DFT results

HfO2 (Pca21), Si on Hf's site next to Si on Hf's site, charge +1, spin 1/2, about C1 symmetry; r2SCAN on HSE06 geometries (remark: a lower, rearranged state exists; the electron may be partly the host's own); net spin on all the Hf atoms: -0.01 electrons; net spin on all the O atoms: 1.03 electrons; net spin on all the Si atoms: -0.02 electrons